[r²SCAN] spinel MgV₂O₄ (Fd-3m), substitutional Cr on the Mg site (Cr_Mg), 1 in 4 (remark: not the ground state): spin polarization near EF = 99.32 %, total spin magnetic moment of the cell = 20 Bohr magnetons, maximum spin magnetic moment on a single atom = 3.067 Bohr magnetons
[r²SCAN] Au4 Sc1 V1 (P4/mmm), (110) face, 9.7 Å film (remark: doubtful): spin polarization near EF = -3.38 %
[r²SCAN] Hf2 Rh1 Ru1 (Fm-3m), substitutional Fe on the Rh site (Fe_Rh), 1 in 8: spin polarization near EF = 6.54 %
[r²SCAN] Cu1 Ni1 Sb2 Sr2 (P-6m2), substitutional Fe on the Ni site (Fe_Ni), 1 in 4: spin polarization near EF = 10.08 %, total spin magnetic moment of the cell = 2.666 Bohr magnetons, maximum spin magnetic moment on a single atom = 3.059 Bohr magnetons
[GGA-PBEsol] MgMoF6 (P-31c), V substituting for Mo, 1 in 6 (remark: doubtful: two programs disagree under PBEsol): spin polarization near EF = 99.98 %, total spin magnetic moment of the cell = 11 Bohr magnetons
[r2SCAN+rVV10] In4 Pd3 Pt1 (R3), substitutional Co on the Pd site (Co_Pd), 1 in 12: spin polarization near EF = -9.61 %, total spin magnetic moment of the cell = 1.823 Bohr magnetons, maximum spin magnetic moment on a single atom = 1.804 Bohr magnetons
[GGA-PBEsol] Fe1 Ni5 Pd1 Pt1 (Amm2), substitutional Zn on the Pt site (Zn_Pt), 1 in 4 (remark: doubtful: the average over energy may be far from the value at the Fermi level itself, and can even change the other way): spin polarization near EF = -47.05 %
[GGA-PBEsol] Ir2NiO6 (P42/mnm), (001) surface, 18.5 Å film (remark: doubtful): spin polarization near EF = 4.62 %